Calculated properties

We ran transition-state theory on r2SCAN+rVV10 (no better than guessing on published processes) on the initial uptake of Mo(CO)6 with no inhibitor on bare cubic TaN(100), distorted versus amorphous SiO2 with 4.1 OH per nm² (precursor gas at 10 Pa) (remark: this method missed its lab check on sticking probabilities; first steps on ideal surfaces, not a film's selectivity; one patch of a glass that a learned potential made; the slab has a lower form; this approach missed its lab check on selectivity; uptake on TaN(100) may be too high) and found that its log₁₀ of the uptake-rate ratio of TaN(100) to SiO2 at 150 °C is 9.9, its log₁₀ of the uptake-rate ratio of TaN(100) to SiO2 at 250 °C is 8.8 and its log₁₀ of the uptake-rate ratio of TaN(100) to SiO2 at 350 °C is 8.1.